Calculated properties

We ran r²SCAN on Ag$_{2}$AlF$_{6}$Pd (P$\bar{1}$) and found that its pressure derivative of the band gap is 7.6 meV/GPa, its theoretical volume deformation potential of the band gap a$_{V}$ is -0.52 eV, its theoretical logarithmic volume derivative of the minimum direct bandgap is -0.84 eV, its slope of ln(magnetic moment) vs. ln(volume) is 0.05 and its bulk modulus B is 68.3 GPa.
We ran r²SCAN+rVV10 on C$_{4}$H$_{4}$BrCsN$_{2}$O$_{3}$ (P2$_{1}$/c) and found that its pressure derivative of the band gap is -30.9 meV/GPa, its theoretical volume deformation potential of the band gap a$_{V}$ is 0.41 eV, its theoretical logarithmic volume derivative of the minimum direct bandgap is 0.33 eV and its bulk modulus B is 13.1 GPa.
When NaO$_{5}$PTe (P$\bar{1}$) is calculated with r²SCAN, the pressure derivative of the band gap is -38.0 meV/GPa, the theoretical volume deformation potential of the band gap a$_{V}$ is 1.13 eV and the bulk modulus B is 29.8 GPa.
When C21H30CuF6Sb (R3) is calculated with r²SCAN+rVV10, the pressure derivative of the band gap is -92.0 meV/GPa, the theoretical volume deformation potential of the band gap a$_{V}$ is 1.29 eV, the theoretical logarithmic volume derivative of the minimum direct bandgap is 1.24 eV and the bulk modulus B is 14.0 GPa.